Calculated properties

Task: estimate the r²SCAN result for Ta3CN2 in P-62m.
Answer: magnetic moment per atom 0.00 μB per atom

Q: What does r2SCAN+rVV10 give for MgAg(110) (Pm-3m)/AlN(10-10) (P63mc)?
A: The d_min (film–substrate) is 2.16 Å and the interfacial dipole is -0.0195 eV.

Q: What does r2SCAN+rVV10 give for Au(100) (Fm-3m)/Cu2ZnSiTe4(001) (I-42m)?
A: The d_min (film–substrate) is 2.63 Å and the interfacial dipole is 0.720 eV.

Q: What does r2SCAN+rVV10 give for R-3m RbNdS2(10-14) on F-43m CdTe(110)?
A: The ideal work of separation (W_sep) is 0.382 J/m2, the d_min (film–substrate) is 2.59 Å and the interfacial dipole is -1.12 eV.

Task: estimate the r2SCAN+rVV10 result for the As(0001)–1L-MoTe2 interface.
Answer: unrelaxed separation energy per unit area 0.274 J/m2, interface distance d 3.61 Å, contact work function 4.28 eV and vacuum level shift on adding the 2D layer -0.111 eV

Task: estimate the r2SCAN+rVV10 with HSE06 band edges result for PtSTe on MoSSe (remark: this method failed a lab check: barrier for holes).
Answer: band offset VBM(bottom layer) − VBM(top layer) -0.577 eV

Q: What does r2SCAN+rVV10 with HSE06 band edges give for a film of CuSe2(010) (Pnnm) on BaF2(110) (Fm-3m), lattice match 2 (remark: this method failed a lab check: a barrier's change between two metals on one substrate)?
A: The electron Schottky barrier is 5.47 eV and the hole Schottky barrier is 3.37 eV.

Q: What does r²SCAN give for Sc2Ti5B8C3 in P3m1?
A: The G-modulus is 213 GPa and the Young modulus is 488 GPa.